A v_Te⁰ center (site 7 of 9) in a sheet of Hf4ZrSTe9 (30-atom supercell) was studied in PBEsol, where its height between the outermost atoms equals 4.097 Å, its mean outward shift of the defect site's first shell of neighbours equals 0.379 Å and its largest shift of a host atom equals 0.424 Å. A Br_S center (site 3 of 3) in WMoS3Se (space group Pmc21) (1 out of 12) was studied in r²SCAN (remark: doubtful: it includes the strain energy of another functional's geometry), where its substitution energy equals 1.6 eV. Within HLE17, a Mn_Re center (7-fold site) in ReI3 (space group P21/m) (1 out of 6) is found to have a net spin moment of the cell of 0.032 μB and a largest spin moment on one atom of 3.651 μB. Within r²SCAN+D3(BJ), a neutral Te-on-Ti antisite in CsTiTe2 (space group C2/c) (32-atom cell) is found to have a net spin moment of the cell of 4 μB and a largest spin moment on one atom of 0.960 μB. SnGe5 (space group P-3m1) was studied in HSE12, where its density of states within about 0.4 eV of the Fermi level equals 0.075 states/eV per atom. Within PBEsol, VFe3 (space group Fmmm) (remark: doubtful) is found to have a volume of 11 Å³ per atom. Within r²SCAN+D3(BJ), a v_Te⁰ center (next to 1 Hf and 2 Ta) in HfTaSe2Te2 (space group P-1) (24-atom simulation cell, with respect to the elemental phases) is found to have a formation energy of 2.3 eV. WCl4 (space group C2/m) was studied in HSE06 (remark: doubtful), where its calculated widest gap near the Fermi level equals 1.097 eV.